First-principles data

Q: What does r2SCAN+rVV10 give for hexagonal CsI₃Br (P6̄m2, #187)?
A: The lowest of the three principal plasma energies is 0.17 eV, the total solar absorptance of a smooth, flat surface is 63 %, the plasmonic figure of merit −ε′/ε″ at 633 nm is 5.22 and the R at 633 nm is 38 %.